We ran r²SCAN on ordered Ba0.5Sr0.5ZrO3 in Cmcm (under biaxial strain of -0.8% in the (001) plane) and found that its effective mass of electrons is 0.59 m0. When Sn5S3Se7 in Cm (+2.4% biaxial strain in the (010) plane) is calculated with DFT-LDA, the effective mass of electrons is 0.33 m0. We ran GGA-PBE on MgSn7O8 in R3m (remark: doubtful: the gap is so narrow that the bands may be inverted) and found that its effective mass of electrons is 0.55 m0. When MgHgAs2O7 in C2 is calculated with PBE+D3 (remark: doubtful: the cell isn't fully relaxed), the effective mass of electrons is 0.31 m0. When CsFGeI2 in Pm is calculated with optB88-vdW (remark: doubtful), the effective mass of electrons is 0.22 m0. When ordered Si1.5Ge1.5N4 in Pm is calculated with GGA-PBEsol, the effective mass of electrons is 0.38 m0. When Ba4PbTi5O15 (barium lead titanium oxide) in P4/mmm (uniaxial strain ε = -1.5% along [110]) is calculated with r²SCAN, the effective mass of electrons is 0.67 m0. When YScAl2O6 (yttrium scandium aluminum oxide) in P21/c is calculated with r²SCAN, the effective mass of electrons is 0.54 m0. When ordered Mg0.6Zn0.4S in Immm (uniaxial strain ε = -3% along [010]) is calculated with GGA-PBEsol, the effective mass of electrons is 0.30 m0. When ordered CdS0.25Se0.5Te0.25 in Cm (uniaxial strain ε = -3% along [010]) is calculated with GGA-PBE (remark: doubtful: the gap is so narrow that the bands may be inverted), the effective mass of electrons is 0.06 m0. We ran GGA-PBEsol on MgLu2O4 (magnesium lutetium oxide) in I4/mmm and found that its effective mass of electrons is 0.34 m0. When Ba2ZrSnO6 (barium zirconium tin oxide) in P4/mmm is calculated with GGA-PBE, the effective mass of electrons is 0.30 m0.